Simulation summary

Crystal, Symmetry, System, Functional, Computed bandgap [eV]
Sc4ZrFe5, "P4/mmm, tetragonal", -, r²SCAN+rVV10, 0.00
monoclinic BaBiO3, C2/m, -, HSE06, 0.92
Cl, "I4/m, tetragonal", -, B1WC, 4.09
SrPbLa2CoTe2O12, "R3, rhombohedral", in the BaSrLa2CoTe2O12 lattice, r²SCAN50, 7.22